Computed values

hexagonal CaAgAs (P6<sub>3</sub>/mmc) was studied in PBE+D3(BJ) (remark: doubtful: it includes the strain energy of another functional's geometry), where its formation energy equals -0.78 eV/atom.